Calculated properties

LDA run on tetragonal Al4Ga3MgCa2 [P-4m2], Mg(Ca)^0 center, 30-atom simulation cell, with respect to the elemental phases (remark: doubtful: it includes the strain energy of another functional's geometry) finished: formation energy = 1.93 eV
GAM run on tetragonal Si2Ge [P4_32_12] finished: formation energy = 0.29 eV per atom
PBEsol run on In4Sn2GaBi [P-4m2] finished: reflectance at 589 nm = 86.06 %, refractive index at 589 nm = 1.654, extinction coefficient at 589 nm = 6.357, refractive index at 193 nm = 0.206, extinction coefficient at 193 nm = 1.928
PBEsol run on tetragonal Cu2PtCo [P4mm] finished: bulk modulus = 204 GPa
HSE03 run on hexagonal Cu3Mg3Ca [P6_3/m] finished: density of states within about 0.4 eV of the Fermi level = 0.323 states/eV per atom
r2SCAN run on tetragonal Cu3Ag2(110) surface [P4/mmm], film 7.9 angstroms in thickness finished: work function = 4.38 eV
LDA run on CaO2, slab cut parallel to the (001) plane, ca. 14 Å thick, outermost calcium exchanged for strontium finished: ionization energy = 3.16 eV
PBEsol run on Ga3Pd, slab cut parallel to the (100) plane, ca. 8 Å thick, outermost gallium exchanged for aluminum finished: mean distance to the nearest neighbour = 2.504 Å, height between the outermost atoms = 6.643 Å, distance from a replaced site to the nearest atom of the rest of the film = 2.421 Å